Formula	Symmetry	Case	Theory	Remark	Result
Si-Si bond cleavage in SiH2(SiH3)-SiH3 (a cluster model of silicon) by OH⁻ in aqueous solution	-	no further explicit waters, etchant at 1 mol/L, associative path	ωB97M-V/SMD//B3LYP-D4	this method missed its lab check; with so few waters the barrier may be far off	activation free energy at 25 °C (largest rise from the reactants or any earlier minimum) 28.3 kJ mol⁻¹; common logarithm of the transition-state theory (TST) rate per bond per second in 1 molar etchant at 25 °C 7.8; base-10 logarithm of the second-order rate constant per bond in L/(mol·s) from the Eyring equation at 25 °C and infinite dilution 7.8
hydrogen-covered InN(0001)	-	reaction AlCH3(g) + H* → AlH(CH3)* (insertion in a surface bond) at a surface In atom, H on three top atoms in four, 1.30 nm² cell	HSE06-D3(BJ)//r2SCAN+rVV10	not checked against measurements; a carrier lies partly on the slab's underside	ΔE_rxn from the separated reactants to the product -2.66 eV
isolated Co adatom on Cu(100) with 25% Ge in the top layer	-	-	r2SCAN+rVV10	the adatom is metastable, as it's lower once it enters or rearranges the surface; the added element's arrangement is assumed	energy change when the adatom swaps with a surface atom -0.582 eV
SiH3N(CH3)2 at the Si-terminated (111) surface of CoSi2 precovered by 1.3 iPr-amd per nm²	-	1.49 nm² cell, iPr-amd: N,N'-diisopropylacetamidinate	r2SCAN+rVV10//rev-vdW-DF2	the same calculation in rev-vdW-DF2 missed its lab check on clean surfaces; it may split as it lands	energy of adsorption (negative = exothermic) -0.45 eV
Al at the coincidence interface of Cu(111) with O-terminated α-Al2O3(0001)	-	one solute atom per 0.72 nm², matched at 13:4 surface cells, rotated by 13.9°, Al2O3 strained by -4.2% and -4.2%	r2SCAN	not checked against measurements; an idealized interface, with no sites tried inside the Al2O3; a lower, rearranged form isn't counted; it has slipped into the other material's first layer; the host has moments that may be an artifact	lowest segregation energy, referenced to a substitutional site in bulk Cu (negative values favour segregation) -5.19 eV
amorphous indium zinc oxide with an atomic In:Zn ratio of 1:2	-	O atom (neighbours Zn at 1.93 Å (which has 3 O), Zn at 2.01 Å (4 O), In at 2.18 Å (6 O), In at 2.20 Å (5 O); 2.59 Å from the defect) at an O vacancy (charge +2; the missing O was bonded to 3 In and 1 Zn; nearest metals In at 2.2 Å, Zn at 2.2 Å, In at 2.5 Å, In at 2.5 Å and Zn at 3.2 Å), 1 eV broadening, energy scale calibrated to ZnO's measured peak	r2SCAN with a full core hole	such values missed their lab check; a learned potential made the glass; includes a lasting rearrangement of the glass	oxygen K-edge XAS onset (0.25 Mb cross-section threshold) 531.68 eV; spectral centroid Ec of the oxygen K-edge absorption in the range 528 to 548 eV 538.36 eV; 1st peak energy in O K-XANES (of 2 peaks) 533.9 eV; position of the 2nd of 2 oxygen K-edge absorption peaks 537.2 eV
pristine Ru(0001) slab	-	band of the symmetric C-H stretch of CH3 bonded to three Ru (one mode per cell) at the reacting site after the step GaMe3 → GaMe2* + Me*, 1.0 nm² cell	rev-vdW-DF2	such values missed their lab check in r2SCAN+rVV10; the product may have lower forms	harmonic normal-mode frequency 2692 1/cm
gas-phase dissociation La(NH2)(OiPr)2 → La(OiPr)2 + NH2	-	-	PBE0-D3(BJ)//ωB97X-D3(BJ)	not checked against measurements	D_0 3.69 eV
zinc-blende boron phosphide	F-43m	H at the P position (H(P)), charge -1, 1 unpaired electron, H relaxed off the site	r2SCAN	-	d(H–B) for the 4th closest B atom among the neighbours of H and of its initial site 2.57 Å; stretching constant k(H–B) for the 4th nearest B among atoms neighboring H or its starting site 0.4 eV/Å²; length of each of the 2nd through 3rd shortest H–P contacts, counting neighbors of H and of its unrelaxed position 2.58 Å; H–P stretching force constant for the 2nd to 3rd nearest P atoms among the neighbors of H and of its initial site 1.2 eV/Å²
Si3Ge (P-4m2) with Te on 1.04% of the Si sites (3.8×10²⁰ cm⁻³)	-	ordered alloy, periodic array of neutral dopants, site beside 2 Si and 2 Ge, at the undoped r2SCAN lattice, site symmetry mm2, no spin-orbit coupling	LAK on r2SCAN geometries	not checked against measurements; another form is close in energy, and other methods may prefer it; its carriers are neither clearly free nor bound	change in VBM energy due to doping, with the host atom cores as reference -0.040 eV; spectral weight retained by the valence band edge 99 %; projection of the VBM state onto Te 1.1 %; shift of the conduction band minimum on doping, referenced to the host atomic cores -0.067 eV; unfolded spectral weight of the conduction band minimum 97 %; percentage contribution of tellurium to the conduction band minimum (CBM) 3.5 %
amorphous indium zinc oxide with an atomic In:Zn ratio of 1:5	-	O atom (bonded to 4 Zn; 2.65 Å from the defect) at an O vacancy (charge 0; the missing O was bonded to 1 In and 3 Zn; nearest metals Zn at 1.3 Å, Zn at 1.5 Å, Zn at 2.1 Å, In at 2.6 Å and In at 3.4 Å)	r2SCAN	such values missed their lab check; a learned potential made the glass; includes a lasting rearrangement of the glass	¹⁷O NMR quadrupolar coupling parameter C_Q -2.17 MHz; EFG tensor asymmetry 0.71
zinc-blende gallium phosphide	-	vacancy–O defect pair (v(Ga)–O(P)), charge 0, spin 1, about C3v symmetry	HSE06	such values missed their lab check; not corrected for spin contamination	spin-spin contribution to the zero-field splitting D 804 MHz; spin-spin ZFS parameter abs(ESS) 0.00 MHz